monoclinic zirconium(IV) oxide, Ga-Ge pair (Ga_Zr–Ge_Zr), charge 0, spin 1/2, about C1 symmetry, nucleus: Zr with 7 O at 2.09 to 2.25 Å, 3.36 Å from the atom with the most spin by hybrid DFT (HSE06) (remark: a lower, rearranged state exists; the isotropic part is numerically unsure by about 3 MHz; the isotropic part lacks core polarization) → ⁹¹Zr isotropic hyperfine coupling constant 4.54 MHz